1. zinc-blende indium arsenide (F-43m), nickel on the indium site (NiIn), charge state 0, 3 unpaired spins, defect concentration 1e20 cm⁻³: PBEsol (partly with r2SCAN force constants) + T-matrix and Boltzmann transport (remark: the same calculation in r2SCAN missed its lab check; leaves out scattering by the defect's spin or reorientation; the change in the bonds probably reaches beyond the atoms calculated; from a small supercell, whose images affect the defect strongly; the host's gap nearly or wholly closes in this functional; sensitive to a small gap between the defect's levels) mode-averaged phonon-defect scattering rate at ν = 0.5 THz 0.26 ns⁻¹, mode-averaged phonon-defect scattering rate at ν = 1 THz 6.6 ns⁻¹, mode-averaged phonon-defect scattering rate at ν = 1.5 THz 52 ns⁻¹, mode-averaged phonon-defect scattering rate at ν = 2 THz 66 ns⁻¹